Simulation summary

crystal	symmetry	method	result	lab value
rock-salt LiBr	Fm-3m	r²SCAN0	cell parameter a 5.465 Å	a = 5.5 Å (rock-salt, powder X-ray diffraction)
CaGeO3 perovskite	Pnma	BEEF-vdW	compression modulus 158 GPa	bulk modulus = 198 GPa (perovskite)
hexagonal InO3Tb	P63cm	optB88-vdW	cell parameter a 6.347 Å; c-axis length 12.358 Å	a = 6.319, c = 12.295 Å (hexagonal YMnO3 type)
η-TiNi3	P63/mmc	revPBE+D3	compression modulus 219 GPa	-